1. VNbO4 [Pmma], Co substituting for V, 1 in 4: optB88-vdW (remark: doubtful: the moment doesn't fit the electron count, so bands are partly filled on this k-mesh) net spin magnetisation per cell 6.997 Bohr magnetons, max. atomic spin moment ms 2.199 Bohr magnetons
2. YSc2In3Se6 [C2/m], Sb substituting for Se (site 1 of 2), 1 in 18: DFT-r2SCAN length of lattice vector a 6.951 Å, lattice parameter b 12.05 Å, c-axis lattice parameter 7.970 Å, average bond length at the dopant site (6 nearest neighbors) 3.009 Å, per-atom volume change ΔV/V0 0.209 %